{"compound": "RaNH", "space_group": "I4mm", "method": "r2SCAN meta-GGA", "conduction-band effective mass parallel to the ab plane [mₑ]": 0.27, "electron m* (∥ c) [mₑ]": 0.25}
{"compound": "LiSrPu2N4", "space_group": "Cmcm, orthorhombic", "method": "r2SCAN meta-GGA", "V/N [Å³/atom]": 14.3}
{"compound": "ZnHfN2", "space_group": "P3m1", "method": "r2SCAN meta-GGA", "calculated direct gap E_g^dir [eV]": 2.93, "calculated SOC-corrected band gap [eV]": 2.60}
{"compound": "Cu2Te3", "space_group": "C2/m, monoclinic", "method": "r2SCAN+rVV10", "DOS(E_F) [per eV per atom]": 0.38}
{"compound": "YScAu2Ga2", "space_group": "P-3m1, trigonal", "method": "r2SCAN meta-GGA", "DOS(E_F) [per eV per atom]": 0.33}
{"compound": "TbPtGe", "space_group": "Pnma, orthorhombic", "method": "r2SCAN meta-GGA", "DOS(E_F) [per eV per atom]": 0.41}
{"compound": "Sr2FeSbO6", "space_group": "P-1, triclinic", "method": "r2SCAN+U", "main component V_zz of the EFG tensor at Sb [×10²¹ V/m²]": 0.56, "EFG asymmetry (Sb)": 0.37, "Sb NQCC (absolute value) [MHz]": 7.32, "highest Sb NQR frequency [MHz]": 2.14}
{"compound": "Th3P4-type U3As4", "space_group": "I-43d", "method": "r2SCAN meta-GGA", "number of electrons in occupied 6d states per U atom": 2.6, "number of electrons in occupied 5f states per U atom": 2.9, "occupied U 5f band center relative to the Fermi level [eV]": -0.69, "number of electrons in occupied 4s states per As atom": 1.4, "occupied As 4s band center relative to the Fermi level [eV]": -10.43, "number of electrons in occupied 4p states per As atom": 3.4}
{"compound": "Sc2Fe3Rh", "space_group": "P63/mmc", "method": "r2SCAN meta-GGA", "plasma energy [eV]": 2.74, "root-mean-square Fermi velocity [×10⁵ m/s]": 2.84, "electrical resistivity times electron MFP [×10⁻¹⁶ Ω m²]": 20.5, "minimum unscreened plasma frequency [eV]": 2.62, "maximum plasma frequency [eV]": 2.96, "ρλ along the most favorable axis [×10⁻¹⁶ Ω m²]": 15.9}
{"compound": "CuScS2", "space_group": "Pnma, orthorhombic", "method": "r2SCAN meta-GGA", "shortest Cu–S distance [Å]": 2.26, "shortest Sc–S distance [Å]": 2.52}
{"compound": "MgAg2Zn", "space_group": "P4/mmm", "method": "r2SCAN meta-GGA", "⟨q_Bader⟩(Mg) [e]": 1.58, "⟨q_Bader⟩(Ag) [e]": -0.80, "⟨q_Bader⟩(Zn) [e]": 0.03}
{"compound": "ZnIn2Te4", "space_group": "I-42m", "method": "r2SCAN+rVV10", "energy above hull (E_hull) [meV/atom]": 0.0, "crystal binding energy relative to isolated atoms [eV atom⁻¹]": 2.90, "density [g/cm3]": 5.69, "ΔE_f with SOC [eV atom⁻¹]": -0.464, "expt.": "ZnIn2Te4 (defect chalcopyrite, I-4): density 5.83 g/cm³"}